{"compound": "ScAgSn", "space_group": "P-6m2", "method": "r2SCAN", "lattice parameter a [Å]": 4.713, "c-axis lattice parameter [Å]": 3.265, "crystallographic density D_x [g/cc]": 7.179, "average nearest-neighbor distance ⟨d_NN⟩ [Å]": 2.872, "shortest nearest-neighbor distance [Å]": 2.721}
{"compound": "InGa5P4As2", "space_group": "C222, no. 21", "system": "S_As, 1 of 4 replaced", "method": "r2SCAN", "lattice parameter a [Å]": 5.624, "cell length b [Å]": 16.70, "c-axis lattice parameter [Å]": 5.607, "average distance from the dopant site to its 4 nearest neighbors [Å]": 2.466, "lattice volume change on a per-atom basis [%]": 0.131}
{"compound": "cobalt phosphosulphide (CoPS)", "space_group": "P2_13, no. 198", "system": "Cl_S, 1 of 8 replaced", "method": "r2SCAN", "lattice parameter a [Å]": 5.426, "average distance from the dopant site to its 4 nearest neighbors [Å]": 2.325, "lattice volume change on a per-atom basis [%]": 1.146}
{"compound": "delta-strontium metasilicate", "system": "K_Sr (site 3 of 3), 1 of 6 replaced", "method": "r2SCAN", "lattice parameter a [Å]": 6.925, "cell length b [Å]": 6.918, "c-axis lattice parameter [Å]": 9.906, "average distance from the dopant site to its 6 nearest neighbors [Å]": 2.871, "lattice volume change on a per-atom basis [%]": 1.623}